Computed values

Within evGW0@r²SCAN, MgBaS2O8 in R-3, #148 is found to have a computed lowest direct band-gap energy E_dir of 9.687 eV.

AlYAs2 in P3m1, #156 was studied in HSE06@PBE, where its computed lowest direct band-gap energy E_dir equals 1.921 eV.

Within HSE06, RuZrLiAs in F-43m, #216 (on the lattice of LiZrRuSb) is found to have a computed lowest direct band-gap energy E_dir of 1.168 eV.

Within HSE06, Cd3BeS2Se2 in R3m, #160 (+1% biaxial strain in the (10-10) plane, other dimensions held) is found to have a computed lowest direct band-gap energy E_dir of 1.732 eV.

AlBP2 in P3m1, #156 (+1.5% uniaxial strain along [1-100], other dimensions held) was studied in r²SCAN+D3(BJ), where its computed lowest direct band-gap energy E_dir equals 1.438 eV.

SnMgCa in F-43m, #216 was studied in HLE17, where its computed lowest direct band-gap energy E_dir equals 1.713 eV.

Within PBEsol, Mg2CdZnO4 in P-4m2 is found to have a computed lowest direct band-gap energy E_dir of 1.312 eV.

Within HSE06, Li3PSe4 in P-43m, #215 (on the lattice of Li3PS4) is found to have a computed lowest direct band-gap energy E_dir of 3.022 eV.